Computed values

| Compound | Symmetry | Functional | Remark | Hole conductivity effective mass (directional harmonic mean) [m₀] |
|---|---|---|---|---|
| GeSi2O6 | C222 | LDA | doubtful | 3.101 |